formula & space group & system & functional & remark & result \\
\hline
zincblende SiGe & F$\bar{4}$3m, #216 & P–H complex ($\mathrm{P_{Si}}$–$\mathrm{H_{i}}$), alloy in an ordered configuration & r2SCAN & P_Si–H_i(+2) can rearrange into a lower defect & (0/2+) thermodynamic transition level above the valence band edge -0.09 eV \\
Be$_{2}$Na$_{4}$K$_{2}$O$_{5}$ & P4$_{2}$/mnm, #136 & Mg atom occupying a Na lattice site ($\mathrm{Mg_{Na}}$), on the 4e position, fractional coordinates 0, 0, 0.23 & DD-RSH-CAM & further charges may be stable & (0/+) thermodynamic transition level above the valence band edge 6.48 eV; (0/+) thermodynamic transition level below the conduction band edge 0.14 eV \\
calcium selenogallate (CaGa$_{2}$Se$_{4}$) & Fddd, #70 & vanadium atom occupying a Ga lattice site, 32h position, fractional coordinates 0.08, 0.3, 0.25 & r2SCAN with HSE06 band edges & - & (+/2+) thermodynamic transition level above the valence band edge 0.18 eV; (+/2+) thermodynamic transition level below the conduction band edge 2.85 eV; (0/+) thermodynamic transition level above the valence band edge 0.73 eV; (0/+) thermodynamic transition level below the conduction band edge 2.30 eV; (-/0) thermodynamic transition level above the valence band edge 2.10 eV; (-/0) thermodynamic transition level below the conduction band edge 0.94 eV \\
BiSiSe$_{3}$ & R$\bar{3}$, #148 & P atom occupying a Se lattice site ($\mathrm{P_{Se}}$) & HSE06 & - & (-/0) thermodynamic transition level above the valence band edge 0.02 eV; (-/0) thermodynamic transition level below the conduction band edge 1.28 eV \\